Simulation summary

Compound	Space group	Case	Theory	Remark	Result
AlH2Br adsorbed on Al-terminated γ-TiAl(110)	-	-	rev-vdW-DF2	this method missed its lab check on binding energies; a bond is so stretched that an adsorbate may be little more than its pieces	adsorption Gibbs free energy ΔG_ads(T, p) at T = 200 °C and p = 10 Pa, harmonic approximation -0.84 eV; adsorption Gibbs free energy ΔG_ads(T, p) at T = 300 °C and p = 10 Pa, harmonic approximation -0.58 eV; adsorption Gibbs free energy ΔG_ads(T, p) at T = 400 °C and p = 10 Pa, harmonic approximation -0.32 eV
GaN in the flat-layer P6_3/mmc-type hexagonal structure (planarity imposed), 33.3% of cation sites occupied by Y	-	clamped to the wurtzite phase's (0001) plane at +2% biaxial strain, one quasi-random Ga32Y16N48 cell	r²SCAN+rVV10	not checked against measurements	a-axis length 3.466 Å; c-axis lattice constant 4.964 Å
gaseous As(SH)3⁻	-	doublet, anion of: tris(sulfanyl)arsine	ωB97X-D3(BJ)	-	shortest As–S bond length (central atom to ligand) 2.227 Å; longest center-to-ligand As–S distance 2.563 Å; smallest S–As–S bond angle 84 degrees; maximum bond angle θ(S-As-S) 168 degrees
Ru(0001) with one fcc-bound H atom per top-layer Ru atom	-	C atom (in C4H10AlO; bonded to 3 H and C; one of 2 alike) of reacted AlMe2(OiPr) (split into C4H10AlO (on Ru) and CH4 (with H from the slab, with no bond to the surface)), coverage 0.99 per nm²	RPBE ΔSCF on r²SCAN+rVV10 geometries	not checked against measurements; other products may be lower; the hole is probably overscreened in this small cell	core-level C 1s binding-energy shift (relative to C bonded to 3 H and C in gaseous AlMe2(OiPr), after adding the adsorbate-free surface's work function) -0.68 eV
Mo(CO)6* on Si-terminated tetragonal MoSi2(112) precovered with 15.7 Si*/nm²	-	1.65 nm² cell	rev-vdW-DF2	this method missed its lab check on clean surfaces; the surface itself rearranges; the layer rearranges into a lower form than its reference; the search may have missed a lower arrangement of the layer; the layer is metastable	binding energy to the surface (negative if bound) -1.05 eV
the gas-phase dissociative electron attachment e⁻ + B(O)H → BO + H⁻	-	-	PBE0-D3(BJ)//ωB97X-D3(BJ)	not checked against measurements	thermochemical threshold at 0 K 4.04 eV
anosovite-type tantalum(V) nitride	-	substitutional H on the N site (H_N), on the 8f site with 3 Ta neighbours at a mean 2.01 Å	r²SCAN	-	hydrogen Bader net charge at a total defect charge of +2 -0.59 e
[In(C3H7NO2)(OH)(H2O)4]²⁺(aq)	-	octahedral, singlet, ligand bound by 1 carboxyl O, protonated at amine N; ligand, in any protonation state: β-alaninate	B3LYP-D4/C-PCM with no outer waters	-	highest normal-mode frequency (harmonic) 3803 cm-1
Ta(NH)Cl* decomposition to TaCl* and NH* over the N-terminated (10-11) facet of epsilon-TaN	-	-	r²SCAN+rVV10//rev-vdW-DF2	this method puts whole depositions too far uphill	energy of reaction with all species adsorbed separately 0.35 eV
isolated V⁰–Rb⁰ atom pair	-	lowest electronic state found, spin-unrestricted	scalar-relativistic r²SCAN	-	number of spin-up minus spin-down electrons with the atoms 0.6 Å apart 2; number of spin-up minus spin-down electrons with the atoms 0.7 Å apart 0.00; number of spin-up minus spin-down electrons with the atoms 0.8 Å apart 0.00; number of spin-up minus spin-down electrons with the atoms 0.9 Å apart 2; number of spin-up minus spin-down electrons with the atoms 1 Å apart 4; number of spin-up minus spin-down electrons with the atoms 1.1 Å apart 4
the reaction C2* → 2 C* on Mo/N-terminated β-Mo2N(001)	-	-	harmonic transition-state theory on rev-vdW-DF2	this method missed its lab check on barriers; the saddle has no imaginary mode on a rigid slab; a lower path, on which other bonds change too, may exist	log10(k1/s⁻¹), forward step, T = 200 °C -6.5; log10(k1/s⁻¹), forward step, T = 300 °C -3.1; log10(k1/s⁻¹), forward step, T = 400 °C -0.7; log10 of the site-normalized backward rate constant in s⁻¹ at unit coverages, 300 °C -16.8
gas-phase reaction MoCl5 → MoCl4 + Cl	-	-	PBE0-D3(BJ)	-	enthalpy change for the reaction at 298 K 181.7 kJ/mol; ΔS_reaction (T = 298 K, P = 1 bar) 137 J/(mol K)
polar orthorhombic (Pca21) Hf0.5Zr0.5O2 with Lu on 6.25% of the cation sites and compensating vacancies on 1.56% of the O sites	-	(001) film at +2% biaxial strain, one quasi-random Hf15Zr15Lu2O63 cell	HSE06 on r²SCAN+rVV10 geometries	not checked against measurements	theoretical energy band gap (counting any defect levels) 4.91 eV
one W atom on free-standing pristine monolayer 1H-WSe2	-	-	rev-vdW-DF2 on r²SCAN+rVV10 geometries	the same calculation in r2SCAN+rVV10 missed its lab check; a lower state that displaces an atom of the sheet isn't counted	−ΔE_ads at the most stable site, relative to the free atom 3.07 eV
gas-phase reaction Sr(iPr-amd)2 + H2O → Sr(OH)(iPr-amd) + HiPr-amd	-	iPr-amd: N,N'-diisopropylacetamidinato	r²SCAN-D4//PBE0-D3(BJ)	not checked against measurements	ΔH(298 K) of reaction 32.4 kJ/mol
gas-phase reaction MoOF4 + B(OH)(OSiH3)2 → Mo(OB(OSiH3)2)(OH)F4	-	second reactant: a molecular model of boron's hydroxyl; surface modeled: silica	transition-state theory with Eckart tunneling on ωB97M-V//ωB97X-D3(BJ) (ωB97X-V for some structures)	not checked against measurements	log10 of the bimolecular rate constant in cm³/(molecule·s) at 100 °C (high-pressure limit) -31.2; log10 of the bimolecular rate constant in cm³/(molecule·s) at 200 °C (high-pressure limit) -28.0; log10 of the bimolecular rate constant in cm³/(molecule·s) at 300 °C (high-pressure limit) -25.8; log10 of the bimolecular rate constant in cm³/(molecule·s) at 400 °C (high-pressure limit) -24.2
4H-SiC slab with SiO2-covered polar surfaces	-	Si atom (bonded to 4 C at 1.80 to 1.87 Å; bonded to the added C; 3.5 Å into the 4H-SiC from the interface at the C face (000-1) of 4H-SiC) at interstitial C (charge +1; spin moment 1 μB; 5.3 Å into the 4H-SiC from the interface at the C face (000-1) of 4H-SiC) in a stack	PBEsol ΔSCF on HSE06 geometries	atoms' shifts narrowly missed their lab check; one small model of the interface; the mean of any spin-split line; the frozen core made Si's shifts 12% too large in test molecules	defect-induced shift in the Si 2p binding energy of the same atom 0.26 eV
α-quartz SiO2	P3221	B on Si's site next to interstitial H, charge 0, C1 symmetry, local vibrational mode: the 2nd highest of 7	r²SCAN	-	fraction of the mode's kinetic energy localized on the defect's B atom 0.54; fraction of the mode's kinetic energy on an O atom 1.37 Å from the defect's B (larger fraction of 2 such atoms) 0.24; fractional contribution to the mode's kinetic energy from the smaller contributor of 2 oxygen atoms 1.37 Å from the defect's boron 0.10; angle between the c axis and the displacement of the defect B atom 55 degrees
the Σ17 (410)[001] symmetric tilt grain boundary in CsCl-type RuAl	-	-	r²SCAN + Landauer transport	this method missed its lab check on pure metals' clean boundaries; a lower structure may exist	specific resistance for spin-up electrons 2.06 fΩ m²; RA_↓ 2.12 fΩ m²
single Pt atom on free-standing graphene with a six-atom vacancy (one ring removed) whose 6 edge atoms are each terminated by one H	-	-	RPBE on r²SCAN+rVV10 geometries	not checked against measurements	Eb for penetration through the sheet, from the landing site 1.13 eV
Si(111) terminated with one H per outermost Si atom	-	etch step H(g) → H (on the site's own Si), with the surface's Si-Si (the named bond) parted, which frees SiH2(OH)2 (the first reaction of H• near the Si-Si back bond of (*Si)SiH(OH)2), 1.15 nm² cell	transition-state theory on r²SCAN+rVV10	this method missed its lab check on barriers; another bond may react more easily; semilocal DFT tends to lower or remove radicals' barriers	log10 of the reaction rate per free site (s⁻¹) from the gas at 1 Torr and 25 °C 4.0; log10 of the reaction rate per free site (s⁻¹) from the gas at 1 Torr and 250 °C 4.3; log10 of the reaction rate per free site (s⁻¹) from the gas at 1 Torr and 600 °C 4.5
aqueous Si(OSiH3)2(NH2)-OSiH3 + HF + H3O⁺ reaction (Si–O cleavage, silicon oxynitride cluster model)	-	3 further explicit waters, etchant at 1 mol/L, its parts already together, associative path	r²SCAN-D4/SMD//B3LYP-D4	this method missed its lab check	free energy of the pre-reaction complex with respect to the isolated reactants at 25 °C -5.8 kJ/mol; ΔG(separated reactants → TS1) for Si-F formation with 2 H transfers at 25 °C 3.6 kJ/mol; free-energy difference at 25 °C (first intermediate, an adduct, minus separated reactants) -40.8 kJ/mol; G_rel(TS2) at 25 °C (Si–O bond making, isolated reactants = 0) 0.3 kJ/mol; G(INT2, adduct) − G(separated reactants) at 25 °C -13.8 kJ/mol; relative free energy ΔG of the adduct INT3 at 25 °C with the separated reactants as reference -18.4 kJ/mol
aqueous cleavage of the Si-H bond of Si(BH3⁻)(SiH3)(OH)-H (a cluster model of silicon with boron) by OH⁻	-	3 further explicit waters, etchant at 1 mol/L, associative path	LC-ωPBE-D3(BJ)/SMD//B3LYP-D4	this method missed its lab check; the change with temperature is unreliable; continuum solvation is poor at so high a charge	log10(k_Eyring/s⁻¹) per bond at 80 °C with 1 mol/L etchant -1.3
gaseous TaF4(NCO)⁻	-	doublet, anion of: tetrafluoro(isocyanato)tantalum	ωB97X-D3(BJ)	-	shortest Ta–F bond length (central atom to ligand) 1.930 Å; longest center-to-ligand Ta–F distance 1.939 Å; d(Ta–N) 2.065 Å; smallest F–Ta–F bond angle 84 degrees; maximum bond angle θ(F-Ta-F) 160 degrees; narrowest F–Ta–N angle 87 degrees